Computed values

Calculations on the neutral Te_Se defect (3-fold site) in Ge3SSeTe (space group P1, no. 1) (36-atom cell, from the pure elements) with PET-OMAD-S (machine-learned potential) yield a defect formation energy of 0.35 eV.
Calculations on a neutral Te vacancy (site 4 of 9) in a sheet of Hf4ZrSTe9 (30-atom cell, from the pure elements) with GAM (remark: doubtful: it includes the strain energy of another functional's geometry) yield a defect formation energy of 1.67 eV.